compound	symmetry	functional	remark	result
SbI₃Cl₈	P1̄, #2	PBE0	-	calculated band gap 2.74 eV
NiP₂SnSe₆	C2, #5	rev-vdW-DF2	-	maximum spin magnetic moment on a single atom 1.014 μB
CsRbK₂Nb₄O₁₂	I4/mmm, #139	BLYP	doubtful: it includes the strain energy of another functional's geometry	energy relative to the composition-weighted average of RbKNb₂O₆ and CsKNb₂O₆ in their P4/mmm forms 0.907 meV per atom
Sb₄Se₃Te₃	C2/m, #12	DFT-PBEsol	-	E_f -0.18 eV per atom